Computed values

We ran DFT-HSE06 on the (110) surface of Ti3IrO [Cmcm] (11.4 Å film) and found that its D(E) averaged from about 0.4 eV below to about 0.4 eV above EF is 0.472 states/eV per atom.

We ran GAM on tetragonal TiCu4Te4 [I-42m] and found that its median of the optical transition energies is 2.685 eV.

We ran DD-PBE0 on Cl substituting for O (site 2 of 4) in CaSbO4 [P-1] (1 in 16) (remark: doubtful) and found that its calculated maximum gap around the Fermi energy is 2.564 eV.

When a (11-20) film of YMg2As2 (~11 Å thick, indexed on the ordered crystal's axes, outermost Mg replaced by In) is calculated with DFT-PBEsol, the E_vac − EF is 3.76 eV.

When a (110) film of CoMo4Ta5 (roughly 9 Å in thickness, outermost Co sites occupied by Ni) is calculated with DFT-PBEsol, the E_vac − EF is 4.72 eV.

We ran DFT-PBEsol on a neutral In self-interstitial in orthorhombic TiMnInS3 [Cmcm] (36-atom supercell, referenced to the pure elements) (remark: not the ground state) and found that its E_f is 1.81 eV.

When monoclinic Al4Ga3In3P6Sb4 [Cm] is calculated with DFT-PBEsol, the E_mix (ref. In3Al2P3Sb2 and Ga3Al2P3Sb2, both R3m) is 2.646 meV per atom.

When the tetragonal Ir2LaGeP(100) surface [P4/nmm] (d_slab = 8.3 Å) is calculated with HISS+SOC, the calculated band gap is 0.00 eV.